formula	space group	method	result
Ag2Ga8Mg	C2/m, monoclinic	DFT (r2SCAN)	wavelength at the reflectance minimum 530 nm; dip reflectivity R_dip 70 %
Sr2MgAg2Zn	Ibam	DFT (r2SCAN)	reflectivity for light of wavelength 450 nm 73 %; reflectivity for light of wavelength 550 nm 73 %; reflectivity for light of wavelength 633 nm 71 %; reflectivity for light of wavelength 650 nm 71 %
Ba4PbF10	I4/mmm	DFT (r2SCAN)	average electron effective mass 0.86 m_0
Al4Ba2In3Sn	P-4m2, tetragonal	DFT (r2SCAN)	interband imaginary permittivity ε″ at 3 eV 15; interband imaginary permittivity ε″ at 5 eV 4.2
Cu6GeZn2	P-1, triclinic	DFT (r2SCAN)	magnitude of e²qQ/h at the Ge site 12.7 MHz; highest-frequency Ge NQR line 2.11 MHz
NiS4V2	C2/m, monoclinic	DFT (r2SCAN)	principal EFG component V_zz at the Ni site -2.06 ×10²¹ V/m²; EFG asymmetry (Ni) 0.10; magnitude of e²qQ/h at the Ni site 8.06 MHz; highest-frequency Ni NQR line 4.04 MHz; principal EFG component V_zz at the V site 1.48 ×10²¹ V/m²; EFG asymmetry (V) 0.95
Zr2Ta2Ru	I4/mmm	DFT (r2SCAN)	nearest-neighbour spacing d(Ta–Ta) 2.78 angstrom; first-neighbor distance r(Zr–Ru) 2.85 angstrom
Ba2O10W3	C2/m, monoclinic	r²SCAN+U shifted to the HSE06 gap	refractive index n (λ → ∞) 2.42; optical permittivity ε_opt 5.84; 589 nm refractive index 2.41; long-wavelength Δn 0.219; birefringence at 589 nm 0.253; absorption threshold for vertical transitions at α = 1 μm⁻¹ 1.10 eV
Zr2NiAu	Amm2	DFT (r2SCAN)	N(E_F) with SOC 0.81 per eV per atom
Ca5GaSi2	I4/mcm, tetragonal	DFT (r2SCAN)	compression modulus 39 GPa
Co2GaNb2	P4/mbm, tetragonal	DFT (r2SCAN)	number of electrons in occupied 4p states per Ga atom 2.4; mean energy of the filled gallium 4p states measured from the Fermi level -3.40 eV
AlB2Mn5Sc2	P4/mbm, tetragonal	DFT (r2SCAN)	DOS(E_F) 0.55 per eV per atom